Computed values

- YPt3B (P4mm): BEEF-vdW electronic DOS in a window of about ±0.2 eV centered on the Fermi energy 0.172 states/eV per atom
- monoclinic Al3As2InSb2 (Cm), (010) biaxial strain, ε = -0.8%: LDA theoretical electronic band gap 0.0 eV
- ZnSnAsSb (R3m): BEEF-vdW cell volume per atom 30 Å³/atom
- orthorhombic NNbSiW (Pmm2): HSE06 theoretical electronic band gap 0.0 eV